DFT results

DFT-r2SCAN run on monoclinic Zr2Ta3Ga2Ge2 (P2_1/c) finished: total magnetic moment per atom = 0.0 μ_B/atom
r2SCAN+rVV10 run on Ta2N (P-31m), (11-22) surface finished: specific surface energy = 3.3 J m⁻²
RPA, on RPBE's structures run on (1 1 1)-oriented cubic NiIrSi surface (F-43m) finished: RPA adsorption energy of CO = -1.45 eV
DFT-HSE06 run on orthorhombic lanthanum chromite finished: computed Eg^dir = 4.44 eV, density ρ = 6.79 g/cm³, energy above the lowest-energy combination of other phases = -108 meV atom⁻¹; vs expt.: optical gap 3.4 eV (orthorhombic, optical measurement), density 6.65 g/cm³ (theoretical full density)
r2SCAN0 run on BaTa2O6 (P-31m) finished: total magnetic moment per atom = 0.0 μ_B/atom
r2SCAN+rVV10 run on monoclinic Pd5Au7 (C2/m) finished: bulk modulus K = 179 GPa
DFT-r2SCAN run on (0001)-oriented hexagonal Nb4ZnC3 surface (P6_3/mmc) finished: specific surface energy = 1.8 J m⁻²
DFT-HSE06 run on orthorhombic ErO(NO3) (Aem2) (remark: 4f levels left out) finished: computed Eg^dir = 4.79 eV, computed band gap with SOC = 4.56 eV